LAK on r²SCAN geometries predicts that an O atom (bonded to 2 In and 1 Zn at 1.91 to 2.09 Å) in amorphous oxide with a metal composition of In:Ga:Zn = 5:1:6 (quenched structure 4, no defects) (remark: such values missed their lab check; a learned potential made the glass) has a quadrupole coupling C_Q of ¹⁷O of 4.88 MHz.